Calculated properties

Crystal, Space group, Functional, Volume per atom [Å³ per atom]
MgMnSn, P4/nmm, GGA-PBEsol, 19.5
GaNbZr, I4/mmm, PET-MAD-S 1.6 (machine-learned potential), 19.1